DFT results

monoclinic Cs2LiGaH4F2 (C2/m, monoclinic) by PBE (remark: doubtful: it includes the strain energy of another functional's geometry) → excess enthalpy over a mechanical mixture of P-3m1 Cs2LiGaF6 and P-3m1 Cs2LiGaH6 -12.82 meV atom⁻¹
Cs2LiGaHF5 (Cm) by LDA → excess enthalpy over a mechanical mixture of P-3m1 Cs2LiGaF6 and P-3m1 Cs2LiGaH6 -21.28 meV atom⁻¹